Formula  Case  Theory  Remark  Result
amorphous Al2O3  reaction Al-O + H2 → Al-H + H-O of one molecule with one Al-O bond, at one 1.79 Å bond picked as typical, with the attacked Al bonded to 5 O, and the leaving O to 3 Al at angles of 121° and 129° to the bond, at the transition state  r2SCAN+rVV10  a learned potential made the glass; the attacked bond doesn't fully break; a higher saddle may lie on the way  atoms-in-molecules (AIM) charge on the Al undergoing attack 2.48 e; AIM charge on the departing oxygen atom -1.56 e; Bader charge of the molecule-derived attacking H -0.73 e; Bader charge on the transferred H atom 0.63 e
amorphous AlN network  reaction Al-N + HCl → Al-Cl + H-N of one molecule with one Al-N bond, at one 1.89 Å bond picked as typical, with the attacked Al bonded to 4 N, and the leaving N to 4 Al at angles of 100°, 121° and 122° to the bond, before the molecule comes  r2SCAN+rVV10  a learned potential made the glass  atoms-in-molecules (AIM) charge on the Al undergoing attack 2.42 e; AIM charge on the departing nitrogen atom -2.39 e